Simulation summary

When HgTlLi2F8 (I-4m2) is calculated with r²SCAN shifted to the HSE06 gap, the ordinary index no at 589 nm (E ⊥ c) is 1.78 and the index of refraction along c at a wavelength of 589 nm is 1.88.
We ran r²SCAN+rVV10 shifted to the HSE06 gap on C15H13BrN2 (P-1) and found that its direct absorption edge (α = 1 μm⁻¹) is 3.97 eV, its computed onset energy in excess of the band gap Eg is 0.03 eV, its direct absorption edge (α = 10 μm⁻¹) is 4.02 eV, its absorption coefficient at 589 nm from direct transitions is 0.00 per μm and its limiting efficiency of a 0.5-micrometre-thick solar cell based on the direct absorption spectrum is 0.0 %.
When SrTe2 (I4/mcm) is calculated with r²SCAN+rVV10, the compression modulus is 37 GPa.
When EuGdP2O8 (I-4m2) is calculated with DFT (r2SCAN), the mh* (ab plane) is 18 mₑ and the effective hole mass along the crystallographic c axis is 23 mₑ.